First-principles data

crystal; case; theory; remark; result
slab model of the tetragonal Hf₀.₅Zr₀.₅O₂ (100) surface (P42/nmc, free-standing, 8 cation layers); bare slab biaxially strained by -1.5%, Hf and Zr on alternating cation planes, indices based on a 3.6 × 3.6 × 5.2 Å unit cell; HSE06 on r2SCAN+rVV10 geometries; "not checked against measurements; the film left that phase as it relaxed, and what it became depends on the search; the k-mesh can miss a band edge"; "two-surface average ionization energy (IE) 6.54 eV; EA (average of both surfaces) 1.55 eV; computed bandgap energy (counting any surface states) 4.99 eV"
a free-standing (010) film of 2 cation layers cut from polar orthorhombic (Pca21) HfO2; polar axis c, with 2 H2O taken up on each face per 26 Å² cell; one-shot HSE06 on r2SCAN+rVV10 orbitals and geometries; "this method missed its lab check; sensitive to the arrangement of H; the k-mesh can miss a band edge"; E_vac − E_VBM(bulk) averaged over both surfaces 7.79 eV
free-standing ZrO₂ slab (parent phase: polar orthorhombic Pca21, orientation: (010), cation layers: 6); polar axis along c, 3 H₂O adsorbed on each surface per 27 Å² cell; r2SCAN+rVV10; "the same calculation in HSE06 missed its lab check; some molecules are loosely bound and turn easily; sensitive to the arrangement of H; the k-mesh can miss a band edge"; E_vac − E_VBM(bulk) averaged over both surfaces 6.36 eV
a free-standing (001) film of 6 cation layers cut from anatase (I41/amd) TiO2; 2×2 cell, with 8 H2O taken up on each face per 57 Å² cell; one-shot HSE06 on r2SCAN+rVV10 orbitals and geometries; "this method missed its lab check; some molecules are loosely bound and turn easily; sensitive to the arrangement of H; the k-mesh can miss a band edge"; E_vac − E_VBM(bulk) averaged over both surfaces 7.12 eV
isolated slab of 6 cation layers cleaved from bulk α-Al₂O₃ (corundum, R3̄c) along the (112̄0) plane; indexing cell 4.8 Å × 4.8 Å × 13.0 Å, O-to-NH substitution density of 2 per 36 Å² per side; one-shot HSE06 on r2SCAN+rVV10 orbitals and geometries; "this method missed its lab check; sensitive to the arrangement of H; the k-mesh can miss a band edge"; E_vac − E_VBM(bulk) averaged over both surfaces 7.45 eV
6-cation-layer free-standing (110) slab of α-PbO₂-structured SnO₂ (Pbcn); indices in the a, b, c = 4.7, 5.7, 5.2 Å setting, adsorbate-free; r2SCAN+rVV10; "not checked against measurements; the k-mesh can miss a band edge"; "two-surface average ionization energy (IE) 7.44 eV; EA (average of both surfaces) 5.75 eV; computed bandgap energy (counting any surface states) 1.69 eV"
a free-standing (110) film of 12 cation layers cut from zinc blende (F-43m) AlN; indexed on a 4.4 × 4.4 × 4.4 Å cell, bare; HSE06 on r2SCAN+rVV10 geometries; "this method missed its lab check; the k-mesh can miss a band edge"; E_vac − E_VBM(bulk) averaged over both surfaces 6.89 eV